First-principles data

wurtzite boron monophosphide | PET-OMat-S (machine-learned potential) | formation energy -0.41 eV per atom; vs experimental value: BP (phase not stated): formation enthalpy = -27.6 kcal/mol, or -0.598 eV/atom (298 K, crystalline, fluorine bomb calorimetry)
MgCd4HgSe3S3 (Cm) | LAK (remark: doubtful: it includes the strain energy of another functional's geometry) | formation energy -0.84 eV per atom
LiSi2N3 (Cmc2_1) | rSCAN (remark: doubtful: it includes the strain energy of another functional's geometry) | formation energy -1.28 eV per atom
SiGe3O8 (P1) | DFT (PBEsol) | formation energy -1.91 eV per atom
HfSnS4 (C2/m) | PBE+D3(BJ) | formation energy -1.07 eV per atom
fluorite-type PtSn2 | DFT (PBE) | formation energy -0.44 eV per atom
Sc8AlInN10 (P4/m) | rSCAN (remark: doubtful: it includes the strain energy of another functional's geometry) | formation energy -1.86 eV per atom
GaSc3O6 (R3) | DFT (PBE) | formation energy -3.07 eV per atom
CsCuO (Cmcm) | MACE-MPA-0+D3(BJ) (machine-learned potential) | formation energy -1.03 eV per atom
Cr2MoWN4 (Fmm2) | LAK (remark: doubtful: it includes the strain energy of another functional's geometry) | formation energy -0.21 eV per atom
cubic K2CrF6 (Fm-3m) | DFT (PBEsol) | formation energy -2.74 eV per atom
AISe (P3m1) | DFT (LDA) | formation energy -0.29 eV per atom; vs experimental value: AgInSe2 (I-42d): formation enthalpy = -241.8 kJ/mol
chalcopyrite cadmium germanium diphosphide (I-42d) | PBEsol+D3 | formation energy -0.09 eV per atom; vs experimental value: formation enthalpy = -97.2 kJ/mol
BiSbSTe2 (R3m), sheet, 1 layer | MACE-MPA-0+D3(BJ) (machine-learned potential) | formation energy -0.20 eV per atom
α-quartz silicon(IV) oxide | PBE+D4 (remark: doubtful: it includes the strain energy of another functional's geometry) | formation energy -2.76 eV per atom; vs experimental value: formation enthalpy = -910.6 kJ/mol (low-quartz, 298 K)
Li4B2O5 (C2/c) | DFT (LDA) (remark: doubtful: it includes the strain energy of another functional's geometry) | formation energy -2.58 eV per atom
W2MoSi6 (C222) | DFT (PBEsol) (remark: doubtful: it includes the strain energy of another functional's geometry) | formation energy -0.44 eV per atom
CsVBr3 (P6_3/mmc) | SevenNet-l3i5 (machine-learned potential) (remark: not the ground state) | formation energy -1.35 eV per atom
SnPbSi4Ge6 (P1) | PBE+SOC (remark: doubtful: it includes the strain energy of another functional's geometry) | formation energy 0.12 eV per atom
Y2TaNbO8 (P-1) | SCAN (remark: doubtful: it includes the strain energy of another functional's geometry) | formation energy -3.48 eV per atom
InGa3P2Sb2 (Cm) | DFT (PBEsol) | formation energy -0.19 eV per atom
MoAsF (R3m), two-dimensional crystal, 1 ML | DFT (r2SCAN) (remark: doubtful: it includes the strain energy of another functional's geometry) | formation energy -0.98 eV per atom
GaAl2N3 (Cm) | PBE+D3 | formation energy -1.20 eV per atom
barium metatantalate (Pbam) | DFT (PBE) (remark: doubtful: it includes the strain energy of another functional's geometry) | formation energy -3.10 eV per atom
TaW2Mo2 (C2/m) | DFT (PBEsol) | formation energy -0.07 eV per atom
In3Ga2P5 (I-4m2) | r2SCAN+rVV10 | formation energy -0.39 eV per atom
CsReN2F2 (C2/c) | DFT (PBEsol) | formation energy -1.11 eV per atom
Mg2ZnO3 (C2/m) | PBE+D3(BJ) (remark: doubtful: it includes the strain energy of another functional's geometry) | formation energy -2.32 eV per atom
Cu3Sn (Pmmn) | DFT (LDA) (remark: doubtful: it includes the strain energy of another functional's geometry) | formation energy 0.02 eV per atom; vs experimental value: formation enthalpy = -32.8 kJ/mol (orthorhombic Cu3Ti type)
GaAl2PAs2 (Cm) | optB88-vdW (remark: doubtful: it includes the strain energy of another functional's geometry) | formation energy -0.55 eV per atom
Sr3Zn6AsP2Sb3 (P31m) | DFT (PBEsol) | formation energy -0.53 eV per atom
Hf3Nb5C8 (Amm2) | DFT (r2SCAN) | formation energy -0.89 eV per atom